First-principles data

r2SCAN, harmonic run on KZnH₃ (space group Pm3̄m), at: R finished: lowest optical phonon at Γ (negative if imaginary) by r2SCAN = 112 cm⁻¹, highest phonon at Γ without the LO shift by r2SCAN = 1099 cm⁻¹, lowest phonon among the waves that double the cell (negative if imaginary) by r2SCAN = -850 cm⁻¹, most imaginary phonon (negative, or 0 if there is none) by r2SCAN = -850 cm⁻¹, top of the phonon spectrum by r2SCAN = 1239 cm⁻¹, lowest phonon at R (negative if imaginary) by r2SCAN = -543 cm⁻¹
DFT-r2SCAN run on CsBaIF₂ (space group I4mm) finished: static permittivity = 7.0
Boltzmann equation in PET-OMAD, on a structure that the potential relaxed and DFT didn't run on Cs2NbSbO6 (space group P21/m), temperature: 300 finished: share of the lattice thermal conductivity that is tunnelling between modes at 300 K by the Boltzmann equation in a learned potential = 29 %, share of the heat-carrying phonons' scattering that is by four-phonon collisions at 300 K by the Boltzmann equation in a learned potential = 19 %, free path beyond which half of the heat is carried at 300 K by the Boltzmann equation in a learned potential = 2.2 nm
r2SCAN+rVV10 run on CsInSe₂ (space group I4̄m2) finished: energy of formation = -1.11 eV per atom
DFT-r2SCAN run on TiVB₂P (space group P3m1) finished: resistivity at 300 K = 26.6 μΩ cm
DFT-r2SCAN run on KCu2Se2 (space group I4/mmm) finished: resistivity at 300 K of a square wire 8 nm wide in r2SCAN = 50.0 μΩ cm
r2SCAN+rVV10 with independent particles and HSE06's gap, at long wavelengths run on CaCN₂ (space group R3̄m) finished: long-wave birefringence by independent particles = 0.558, long-wave refractive index by independent particles = 1.84
Boltzmann equation in PET-MAD, on a structure that the potential relaxed and DFT didn't run on dolomite-type SrSn(BO₃)₂ (space group R3̄), temperature: 300 finished: mean lattice thermal conductivity at 300 K by the Boltzmann equation in a learned potential = 5.76 W/(m K), lattice thermal conductivity in its best direction at 300 K by the Boltzmann equation in a learned potential = 6.24 W/(m K), lattice thermal conductivity in its worst direction at 300 K by the Boltzmann equation in a learned potential = 4.82 W/(m K), ratio of the best direction's lattice thermal conductivity to the worst's at 300 K by the Boltzmann equation in a learned potential = 1.29, mean lattice thermal conductivity with one isotope of each element at 300 K by the Boltzmann equation in a learned potential = 5.84 W/(m K), mean width of the phonons, as a share of their frequency, at 300 K by the Boltzmann equation in a learned potential = 1.8 %
a calculation of effective masses (r2SCAN on HSE06+D3's structure, without spin-orbit coupling) run on LaMg₂I₇ (space group P2₁/m) finished: hole mass in the heaviest direction = 13.05 mₑ, holes' distance to the next band at their edge = 0.27 eV, electrons' least distance to the next band, among the states near their edge = 0.03 eV, holes' least distance to the next band, among the states near their edge = 0.07 eV, distance from the electrons' edge to the other spin's = 0.00 eV, distance from the holes' edge to the other spin's = 0.00 eV
DFT-HSE06 run on NaAlF₄ (space group P2₁/c) finished: calculated band gap = 9.40 eV
DFT-PBEsol run on Sc₂Ir₃AuZn₂ (space group P4/mmm) finished: phonon-limited resistivity at 300 K along the best direction = 7.20 μΩ cm, ratio of the highest to the lowest resistivity by direction = 1.28, phonon-limited resistivity at 77 K by Ziman's formula = 1.61 μΩ cm, rise of the phonon-limited resistivity with temperature at 300 K = 0.35 % per K, Drude lifetime of the electrons at 300 K = 27.9 fs, plasma energy in PBEsol = 4.57 eV
r2SCAN+rVV10 run on ordered BiI₀.₅Cl₀.₅ (space group C2/m) finished: density = 6.73 g/cm³, energy above competing phases = 20 meV/atom, cohesive energy = 2.52 eV/atom